Computed values

At the ωB97X-D3(BJ) level, gaseous PF2⁻ (singlet, anion of: phosphorus difluoride) shows a P–F distance (center to ligand) of 1.681 angstrom and an angle F-P-F of 95 deg.